[MACE-MPA-0 (machine-learned potential)] Ga3Sb2As (P3m1), +0.75% biaxial strain in the (0001) plane: energy relative to the unstrained cell = 1.056 meV/atom, mean in-plane stress, positive in tension = 0.803 GPa
[GGA-PBEsol] LuAP (LuAlO₃) (P6₃/mmc, No. 194), -1.5% biaxial strain parallel to (101̄0): energy relative to the unstrained cell = 5.153 meV/atom, mean in-plane stress, positive in tension = -4.674 GPa
[Stillinger-Weber (force field)] molybdenum ditelluride (MoTe₂), two-dimensional (2D) nanosheet, biaxially strained in plane by +2.4%: energy relative to the unstrained cell = 13.24 meV/atom, mean in-plane stress, positive in tension = 2.294 N/m
[PET-OMat-S (machine-learned potential)] B₄N₃P (Cm, No. 8), -0.75% biaxial strain parallel to (001): energy relative to the unstrained cell = 1.511 meV/atom, mean in-plane stress, positive in tension = -4.504 GPa